Simulation summary

SF6 adsorbed on hydroxylated monoclinic HfO2(-111), with 2.3 terminal OH, 2.3 bridging OH and 2.3 H2O per nm², adsorbed as the whole molecule, 0.76 per square nanometre by r²SCAN+rVV10 → q_ads (Bader, net) -0.03 e, adsorption-induced change in vacuum level, ΔE_vac -0.11 eV